Simulation summary

intermetallic Os2TiGa in #225 (compare: mixture) was studied in PBEsol, where its volume V from the PBE functional revised for solids (PBEsol) equals 14.00 A^3/atom and its E_f (PBEsol) equals -0.366 eV/atom.